Simulation summary

* MgNi2Al9 (space group I4_1/amd, No. 141): DFT-r2SCAN hyperbolic bandwidth 0.00 eV, average interband ε₂ between 800 and 2500 nm 88
* V2PdC (space group R-3m, No. 166): DFT-r2SCAN hyperbolic bandwidth 0.00 eV, average interband ε₂ between 800 and 2500 nm 42
* CaCo3Ge2 (space group P6/mmm, No. 191): DFT-r2SCAN hyperbolic bandwidth 0.00 eV, average interband ε₂ between 800 and 2500 nm 35
* Mg4Cu2In5 (space group P2/m, No. 10): DFT-r2SCAN hyperbolic bandwidth 0.00 eV, average interband ε₂ between 800 and 2500 nm 76
* BaPt2Cu3 (space group P6/mmm): DFT-r2SCAN hyperbolic bandwidth 0.00 eV, average interband ε₂ between 800 and 2500 nm 27
* SrMg5Au3 (space group Cmcm, No. 63): DFT-r2SCAN hyperbolic bandwidth 0.00 eV, average interband ε₂ between 800 and 2500 nm 40
* La4PdN (space group C2/c): DFT-r2SCAN hyperbolic bandwidth 0.00 eV, average interband ε₂ between 800 and 2500 nm 39
* Mg4HfPd5 (space group P4/mmm, No. 123): DFT-r2SCAN hyperbolic bandwidth 0.00 eV, average interband ε₂ between 800 and 2500 nm 25
* CaIrPdGa2 (space group P4/nmm, No. 129): DFT-r2SCAN hyperbolic bandwidth 0.00 eV, average interband ε₂ between 800 and 2500 nm 49
* SrPt2ZnAl (space group I-4m2, No. 119): DFT-r2SCAN hyperbolic bandwidth 0.00 eV, average interband ε₂ between 800 and 2500 nm 29
* Sr2Pd3AuBi4 (space group P-4m2, No. 115): r²SCAN+rVV10 hyperbolic bandwidth 0.00 eV, average interband ε₂ between 800 and 2500 nm 36
* YMg5Rh (space group Cmcm, No. 63): DFT-r2SCAN hyperbolic bandwidth 0.00 eV, average interband ε₂ between 800 and 2500 nm 55
* Y3MgPd2CuAl2 (space group Amm2, No. 38): DFT-r2SCAN hyperbolic bandwidth 0.00 eV, average interband ε₂ between 800 and 2500 nm 35
* YBi5 (space group Cmmm, No. 65): r²SCAN+rVV10 hyperbolic bandwidth 0.00 eV, average interband ε₂ between 800 and 2500 nm 55
* CaPtSi (space group P2_1/c, No. 14): DFT-r2SCAN hyperbolic bandwidth 0.00 eV, average interband ε₂ between 800 and 2500 nm 25
* Ba3Pd2Ga4 (space group P-6m2, No. 187): DFT-r2SCAN hyperbolic bandwidth 0.00 eV, average interband ε₂ between 800 and 2500 nm 24